Simulation summary

r²SCAN predicts that GaMo4Se4S4 (space group F-43m, #216) (remark: the magnetic order is undecided) has a net magnetic moment μ of 0.08 μB/atom.
HSE06 gives SrCuBSe3 (space group P63/m) a net magnetic moment μ of 0.00 μB/atom.